Computed values

cubic ZrC (space group Fm-3m), dissolved Sc, rich limits from the elemental reference phases or the onset of spontaneous vacancy formation, neglecting secondary compound phases
functional: PBEsol on r2SCAN geometries
remark: the same calculation in r2SCAN missed its lab check; this route is in doubt
equilibrium activation energy of diffusion by Zr vacancies, from its most stable site (Zr-rich): 12.07 eV
equilibrium activation energy of diffusion by Zr vacancies, from its most stable site (C-rich): 11.10 eV

orthorhombic ZrSi2 (space group Cmcm), dissolved Co, rich limits from the elemental reference phases or the onset of spontaneous vacancy formation, neglecting secondary compound phases
functional: r²SCAN
remark: this method missed its lab check
equilibrium activation energy of diffusion by Zr vacancies, from its most stable site (Zr-rich): 10.00 eV
equilibrium activation energy of diffusion by Si vacancies, from its most stable site (Zr-rich): 2.21 eV
equilibrium activation energy of diffusion by Zr vacancies, from its most stable site (Si-rich): 6.83 eV
equilibrium activation energy of diffusion by Si vacancies, from its most stable site (Si-rich): 3.79 eV

cubic ZrN (space group Fm-3m), dissolved Y, rich limits from the elemental reference phases or the onset of spontaneous vacancy formation, neglecting secondary compound phases
functional: optB86b-vdW on r2SCAN geometries
remark: the same calculation in r2SCAN missed its lab check
equilibrium activation energy of diffusion by Zr vacancies, from its most stable site (Zr-rich): 7.23 eV
equilibrium activation energy of diffusion by Zr vacancies, from its most stable site (N-rich): 4.41 eV